DFT results

## Ba2SrSn3O9 (Cmmm)
DFT (PBEsol) results
remark: doubtful
harmonic mean of the directional hole effective masses: 0.954 m0

## MgCa₂H₄P₂O₁₀ (P-1)
RPBE+D3 results
harmonic mean of the directional hole effective masses: 3.075 m0

## TaPV₂O₁₀ (P4)
DFT (PBE) results
remark: doubtful
harmonic mean of the directional hole effective masses: 1.516 m0

## ordered Sn₀.₀₆₂₅Si₀.₄₃₇₅Ge₀.₅ (P-4m2)
DFT (PBE) results
harmonic mean of the directional hole effective masses: 0.139 m0